Calculated properties

Q: What does HSE06-D3(BJ)//r²SCAN+rVV10 give for the reaction Al* + 3 F* + Hhfac(g) → Al vacancy + AlF2(hfac)(g) + HF(g) at a top Al atom (originally bonded to 3 F and 3 O) on fluorinated α-Al2O3(0001), with 10.2 F per nm² (in a rebuilt form of the surface, 1.37 nm² cell) (remark: r2SCAN+rVV10 missed its lab check on which materials etch; the starting site has a lower form; the surface has many rebuilt forms, and lower ones may exist)?
A: The overall reaction energy per atom removed is 3.60 eV.

Q: What does RPBE//r²SCAN+rVV10 give for the reaction Al* + 3 F* + 2 Zn(C2H5)2(g) → AlF(C2H5)2(g) + 2 ZnF(C2H5)(g) at the added Al atom (originally bonded to 5 F) on α-AlF3(01-12) decorated with a single added AlF3 unit (surface area of 1.92 nm² per cell) (remark: r2SCAN+rVV10 missed its lab check on which materials etch)?
A: The overall reaction energy per atom removed is 3.05 eV.